DFT results

r²SCAN+rVV10 gives C-substituted ZrO<sub>2</sub> (monoclinic, P21/c) with a C cation fraction of 3.12% (stress-free, one quasi-random Zr31CO64 cell) an effective coordination number of C of 3.0, a mean bond length of C of 1.284 Å, an effective coordination number of Zr of 6.7, a mean bond length of Zr of 2.140 Å, an effective coordination number of O of 3.3 and a mean bond length of O of 2.098 Å.
r²SCAN+rVV10 predicts that C-substituted Hf<sub>0.5</sub>Zr<sub>0.5</sub>O<sub>2</sub> (monoclinic, P21/c) with a C cation fraction of 12.5% (stress-free, one quasi-random Hf14Zr14C4O64 cell) has an effective coordination number of C of 3.0, a mean bond length of C of 1.285 Å, an effective coordination number of Hf of 6.4, a mean bond length of Hf of 2.119 Å, an effective coordination number of Zr of 6.4 and a mean bond length of Zr of 2.127 Å.
r²SCAN+rVV10 gives tetragonal (P42/nmc) Hf0.5Zr0.5O2 with C on 3.12% of the cation sites (stress-free, one quasi-random Zr16Hf15CO64 cell) (remark: the tetragonal cell is distorted, and is tetragonal only on average) an effective coordination number of C of 3.0, a mean bond length of C of 1.292 Å, an effective coordination number of Hf of 6.5, a mean bond length of Hf of 2.125 Å, an effective coordination number of Zr of 6.3 and a mean bond length of Zr of 2.136 Å.
r²SCAN+rVV10 predicts that C-substituted rutile TiO<sub>2</sub> (1 C_Ti per 8-f.u. cell) (stress-free, space group Cm) (remark: not checked against measurements) has an effective coordination number of C of 3, a largest displacement of C from its ideal site of 1.14 Å and a largest displacement of O from its ideal site of 0.40 Å.